First-principles data

crystal  system  theory  remark  result
reaction Ru(C2H5)Cp(CO)2* → Ru(C2H5)Cp(CO)* + CO* on Ru(10-15)  -  harmonic transition-state theory on r2SCAN+rVV10//rev-vdW-DF2  the same calculation in rev-vdW-DF2 missed its lab check on barriers  log10 of the forward rate constant in s⁻¹ at 200 °C 9.4; log10 of the forward rate constant in s⁻¹ at 300 °C 10.0; log10 of the forward rate constant in s⁻¹ at 400 °C 10.4; base-10 logarithm of the per-site reverse rate constant in s⁻¹ at 300 °C and unit coverages -7.7; log10 of the fraction of gas-phase collisions with the surface that lead to reaction at 300 °C 0.0
Hf$_{0.5}$Zr$_{0.5}$O$_2$ with vanadium on 12.5% of its cation sites and charge-compensating vacancies on 3.12% of its cation sites, in the polar orthorhombic Pca2_1 phase  fully relaxed (zero stress), one Zr$_{14}$Hf$_{13}$V$_4$O$_{64}$ SQS realization, single ferroelectric domain, Voigt axes 1 ∥ long lattice vector and 3 ∥ P counted from fluorite  HSE  not checked against measurements; the polar phase is strongly distorted  effective piezoelectric coefficient d33,f of a clamped film along c -6.44 pm/V
pair of C11b MoSi$_2$(110) leads with 7.1 × 10¹⁴ atoms cm⁻² of F between them  from bottom to top, no twist between close-packed directions  r²SCAN  an idealized interface; a lower structure may exist  average net charge of the interlayer's fluorine atoms from Bader partitioning -0.81 e; nearest-neighbor F-Si distance (shortest) 1.61 Å; nearest-neighbor F-Mo distance (shortest) 2.08 Å
surface reaction NH$_2$N_ads → NHN_ads + H_ads on HfN(100), Hf/N termination  -  harmonic transition-state theory on optB88-vdW//rev-vdW-DF2  the same calculation in rev-vdW-DF2 missed its lab check on barriers; the program warned about an electronic state  log10 of the forward rate constant in s⁻¹ at 200 °C 7.3; log10 of the forward rate constant in s⁻¹ at 300 °C 8.3; log10 of the forward rate constant in s⁻¹ at 400 °C 9.1; base-10 logarithm of the per-site reverse rate constant in s⁻¹ at 300 °C and unit coverages 0.7
ZrO$_2$ in the tetragonal P42/nmc structure with Lu replacing 6.25% of the cations, charge-balanced by vacancies on 1.56% of the O sites  0 GPa, Zr$_{30}$Lu$_2$O$_{63}$ quasirandom supercell, single configuration  r2SCAN+rVV10  -  Z*(Lu), mean 3.96 e; Z*(Zr), mean 5.42 e; Z*(O), mean -2.71 e
substitutional Cl at the O site in a-InGaZnO with In:Ga:Zn = 5:1:6  O site, d(O–Zn) = 1.90, 1.93 Å and d(O–In) = 2.09 Å in the pristine structure, E$_F$ = E$_{CBM}$, chemical potentials from ½Cl$_2$ and ½O$_2$  r²SCAN  a learned potential made the glass; not checked against measurements; one site in one model; includes a lasting rearrangement of the glass  formation energy of the defect in the +1 charge state 0.75 eV
layered hexagonal GaN alloyed with Gd (41.7% of the cation sublattice), flat layers imposed  0 GPa, Ga$_{28}$Gd$_{20}$N$_{48}$ quasirandom supercell, single configuration  GGA-PBEsol  the same calculation in HSE06 missed its lab check; 4f levels left out  calculated E$_{gap}$ (counting any defect levels) 1.07 eV
amorphous In-Ga-Zn-O (In:Ga:Zn = 2:1:1)  In atom (bonded to 6 O; 3.75 Å from the defect) at an O vacancy (charge 0; the missing O was bonded to 3 In; nearest metals In at 1.7 Å, In at 1.9 Å, In at 2.3 Å, In at 3.1 Å and Ga at 3.3 Å)  r²SCAN  such values missed their lab check, which had only other elements; a learned potential made the glass; the sign means little, as η is near 1  nuclear quadrupole interaction constant C_Q(¹¹⁵In) 116 MHz; EFG asymmetry parameter η 0.90
product complex of the gas-phase silylation Mo(CH2CHCH2)Cp(CO)2 + SiH4 → Mo(SiH3)Cp(CO)2 + CH3CHCH2  multiplicity: singlet  PW6B95-D3(BJ)//ωB97X-D3(BJ)  not checked against measurements  enthalpy relative to the separated reactants at 298 K -13.5 kJ mol⁻¹
clean (111)-oriented silver surface  recoil ejection of Ag from the surface, outermost Ag atom (9 Ag–Ag bonds to the surface) given a recoil energy of 3.86 eV along the outward normal, 0.86 nm² cell, 0 K, single trajectory  r2SCAN molecular dynamics  -  displacement of Ag along the outward surface normal after 21.95 fs 0.57 Å; displacement of Ag along the outward surface normal after 39.99 fs 1.02 Å; displacement of Ag along the outward surface normal after 63.16 fs 1.55 Å; displacement of Ag along the outward surface normal after 89.05 fs 2.09 Å; displacement of Ag along the outward surface normal after 113.88 fs 2.53 Å; displacement of Ag along the outward surface normal after 148.77 fs 3.05 Å
c-silicon  substitutional Hf atom, neutral, Hf relaxed off-center  PBEsol (partly with r2SCAN force constants) + T-matrix and Boltzmann transport  the same calculation in r2SCAN missed its lab check; from a small supercell, whose images affect the defect strongly  defect density required to reduce the lattice thermal conductivity by 10% at 300 K 9.3e+17 cm^-3; defect density required to reduce the lattice thermal conductivity by 50% at 300 K 2.5e+19 cm^-3
c-boron nitride  complex formed by C substituting for N and the B vacancy, global-minimum configuration found for each charge state  HSE  not checked against measurements  minimum principal component of the elastic dipole tensor, charge state -2, Fermi level at the valence band maximum (positive for expansion) -5.7 eV; elastic dipole P$_{mid}$ (intermediate eigenvalue, positive for outward expansion of the crystal), charge -2, E$_F$ = VBM 15.0 eV; largest principal elastic dipole component, q = -2, Fermi level referenced to and set at the VBM (positive sign for lattice dilation) 15.0 eV
polar o-phase (Pca21) ZrO$_2$ (001) film with 6 layers of metal ions and vacuum on both sides  polarization axis c, +1.5% applied biaxial strain, adsorbate-free, faces identified by their as-cleaved polarity  r2SCAN+rVV10  not checked against measurements; the film left that phase as it relaxed, and what it became depends on the search  distance between cation planes 1 and 2, counting from the positively polarised side 2.237 Å; distance between cation planes 2 and 3, counting from the positively polarised side 2.823 Å; distance between cation planes 3 and 4, counting from the positively polarised side 2.280 Å; distance between cation planes 4 and 5, counting from the positively polarised side 2.823 Å; distance between cation planes 5 and 6, counting from the positively polarised side 2.237 Å
low-density a-InGaZnO$_4$ (ρ = 5.24 g/cm³)  Ga atom (bonded to 4 O at 1.82 to 1.88 Å) (the higher in coupling of 2 such), defect-free quenched configuration #5  r²SCAN  such values missed their lab check; a learned potential made the glass  ⁷¹Ga quadrupolar coupling constant C_Q 13.4 MHz; EFG asymmetry parameter η 0.55
aqueous-phase reaction of H2O with SiH$_2$(OH)-SiF$_3$ (Si cluster model) that breaks the Si-Si bond  in neat water with 3 additional explicit waters, associative route  ωB97M-V/SMD//B3LYP-D4  this method missed its lab check  gas-phase electronic energy term in the Gibbs free energy barrier ΔG‡ at 25 °C 47.0 kJ mol⁻¹; continuum solvation correction ΔΔG_solv to the free-energy barrier at 25 °C -47.4 kJ mol⁻¹; ΔZPE term of the free-energy barrier ΔG‡ at 25 °C 6.5 kJ mol⁻¹; thermal enthalpy contribution to the Gibbs free energy of activation at 25 °C -0.3 kJ mol⁻¹; ΔG‡ − ΔH‡ at 25 °C (entropic term, −TΔS‡) 43.4 kJ mol⁻¹
monoclinic hafnium oxide  Au substituting for Hf, net charge -3 e  r²SCAN  such values missed their lab check, which had only other elements; the frozen core may make Hf's shifts 10 to 20% too large  Hf 4f E$_B$(defective) − E$_B$(pristine) in the initial-state picture for an atom 3.0 Å from the defect centre -0.62 eV; Hf 4f E$_B$(defective) − E$_B$(pristine) in the initial-state picture for an atom 3.5 Å from the defect centre -0.60 eV; Hf 4f E$_B$(defective) − E$_B$(pristine) in the initial-state picture for an atom 3.6 Å from the defect centre -0.45 eV; Hf 4f E$_B$(defective) − E$_B$(pristine) in the initial-state picture for an atom 3.7 Å from the defect centre -0.88 eV; Hf 4f E$_B$(defective) − E$_B$(pristine) in the initial-state picture for an atom 3.8 Å from the defect centre -0.67 eV; Hf 4f E$_B$(defective) − E$_B$(pristine) in the initial-state picture for an atom 3.9 Å from the defect centre -0.78 eV
gaseous HfBr(NMe2)  name: bromo(dimethylamido)hafnium  ωB97M-V//ωB97X-D3(BJ)  not checked against measurements  VDE of the anion 0.82 eV
free-standing Hf$_{0.5}$Zr$_{0.5}$O$_2$ slab (parent phase: antipolar orthorhombic Pbca, orientation: (010), cation layers: 6)  orientation given for a 10.0 Å × 5.2 Å × 5.1 Å cell, alternating hafnium and zirconium planes, biaxial strain ε = -3%, bare surfaces  one-shot HSE06 on r2SCAN+rVV10 orbitals and geometries  not checked against measurements  surface energy γ (mean of both faces, relative to the equally strained crystal) 1.79 J/m²; total energy referenced to the zero-strain bulk monoclinic phase (space group P21/c) 580.8 meV per cation; energy of the bulk counterpart under the same strain above the strain-free bulk P21/c phase 137.3 meV per cation
Pca2₁ ZrO$_2$ with 3.12% Ba on cation sites, compensated by vacancies on 1.56% of O sites  film orientation (001), +3% biaxial strain, single quasi-random Zr$_{31}$BaO$_{63}$ supercell, lowest unconstrained path located for switching 32 formula units  r2SCAN+rVV10  -  transition-state cell volume normalized per cation site 35.62 Å3; calculated E$_{gap}$ (at the transition state) 3.92 eV
monoclinic (P21/c) ZrO2 with uncompensated vacancies on 3.12% of the O sites  clamped to the polar phase's (001) plane at +2% biaxial strain, in its own lowest orientation, Zr32O62 cell  GGA-PBEsol  not checked against measurements  pseudocubic lattice parameter, shortest axis 5.140 Å; intermediate pseudocubic lattice constant 5.153 Å; longest edge of the pseudocubic cell 5.359 Å
GaN (wurtzite), Y content 33.3% of cation sites  (0001) growth plane, +2% biaxial strain, one quasi-random Ga$_{32}$Y$_{16}$N$_{48}$ simulation cell, free of domain walls  LDA  not checked against measurements  piezoelectric stress coefficient e$_{33}$ 2.29 C m⁻²; piezoelectric stress coefficient e$_{31}$ -0.60 C m⁻²; piezoelectric stress coefficient e$_{15}$ -0.25 C m⁻²; clamped-film piezoelectric coefficient e$_{31}$,f -1.88 C m⁻²
the gas-phase ligand exchange SiH2Cl2 + Al(CH3)3 → SiHCl2CH3 + AlH(CH3)2  -  r2SCAN-D4//ωB97X-D3(BJ)  not checked against measurements  H(products) − H(reactants) at 298 K -14.9 kJ mol⁻¹
amorphous SiBCN with 8% H (modelled as Si28B24N54C8H10)  reaction Si-N + HF → Si-F + H-N of one molecule with one Si-N bond, at one 1.86 Å bond picked for a low transition state, with the attacked Si bonded to 3 N and 1 C, and the leaving N to 3 Si at angles of 107° and 119° to the bond, with the molecule beside it, before it reacts  r2SCAN+rVV10  the glass is a bond-switching model  attacked-Si Bader charge 2.88 e; atoms-in-molecules (AIM) net charge of the leaving nitrogen -2.20 e; QTAIM charge of the molecule's F atom -0.82 e; QTAIM charge of the transferred H atom 0.70 e
bare Rh(111)  Cl atom (bonded to 3 Rh of the surface) of the adsorbed product of the step MoO2Cl2 → MoO2Cl* + Cl*, coverage 1.01 per nm²  r2SCAN on r2SCAN+rVV10 geometries  the product may have lower forms  net Bader charge of the chlorine atom in the ground state -0.38 e; Bader charge of Cl with the core hole (hole charge included) 0.01 e; gain in QTAIM electron population of the adsorbate due to the core hole (exaggerates the charge transfer) 0.67